Simulation summary

Calculations on MnCo$_{3}$Ga$_{4}$ (P4/mmm) with PBEsol+DMFT yield a largest screened d-shell local moment in the paramagnetic phase of 2.747 Bohr magnetons and a maximum equal-time d-shell moment of 3.117 Bohr magnetons. Calculations on 2H-WS2 (P63/mmc) (+2.4% shear strain between [0001] and [11-20]) with DFT-LDA yield a calculated band gap E$_{g}$ of 0.92 eV. In the lab, unstrained WS2 (P63/mmc) shows a band gap of 1.35 eV (indirect). With vdW-DF-cx, we obtain for TaNi5 (Cmmm) (on the lattice of VNi5) a density of states within about 0.2 eV of the Fermi energy of 0.729 states/eV per atom. With r2SCAN meta-GGA, we obtain for eta-Ti$_{3}$N$_{2}$ a cell volume per atom of 11.4 Å^3/atom. Calculations on RbGaSbH (P3m1) with r2SCAN+D3(BJ) yield a lowest ω$_{opt}$(Γ) (< 0 if imaginary) of 77.14 cm⁻¹. With r2SCAN meta-GGA, we obtain for AlB$_{2}$P$_{3}$ (P3m1) a cell volume per atom of 14.4 Å^3/atom. Calculations on hafnon (HfSiO$_{4}$) with HSE06 hybrid DFT yield a calculated minimum direct band gap of 7.628 eV. With HSE06+BSE, we obtain for BaSr2CaO4 (Cmmm) (-2.4% biaxial strain in the (001) plane, other dimensions held) a refractive index at λ = 589 nm from the Bethe–Salpeter equation of 2.103. Calculations on TiSn$_{3}$S$_{3}$Se$_{5}$ (P3m1) with rVV10 (remark: doubtful: the gap is so narrow that the bands may be inverted) yield a direction-averaged hole mass m$_{h}$ (harmonic mean) of 0.881 mₑ. With r2SCAN meta-GGA, we obtain for Sc$_{4}$Se$_{3}$STe$_{2}$ (C2) (+1% isotropic strain within the (010) plane) a maximum first-shell bond length around tellurium of 2.937 angstrom and a perpendicular strain ε$_{⊥}$ along the (010) normal of -0.758 %. Calculations on In$_{3}$Ga$_{2}$AsSb$_{4}$ (R3m) with PET-MAD-S 1.6 (machine-learned potential) yield a cell volume per atom of 31.2 Å^3/atom. With HSE06+BSE, we obtain for H-LaBO$_{3}$ (P2$_{1}$/m) (remark: doubtful) a binding energy of the first direct exciton of 0.925 eV and a refractive index at λ = 589 nm from the Bethe–Salpeter equation of 1.896. In the lab, LaBO3 (Pnma) shows a refractive index of 1.882 (at 589 nm, greatest principal value). With DFT (PBEsol), we obtain for Cd$_{2}$Mg$_{2}$SSe$_{3}$ (P3m1) a lowest ω$_{opt}$(Γ) (< 0 if imaginary) of 30.90 cm⁻¹. Calculations on La$_{2}$VAsO$_{8}$ (I-4m2) with PBEsol+U yield a calculated band gap E$_{g}$ of 3.65 eV. With DFT-LDA, we obtain for CaZn$_{3}$W$_{4}$O$_{16}$ (P2) a direction-averaged hole mass m$_{h}$ (harmonic mean) of 2.522 mₑ. Calculations on ScInAl2N4 (C2/m) with TPSSh yield a calculated band gap E$_{g}$ of 2.76 eV.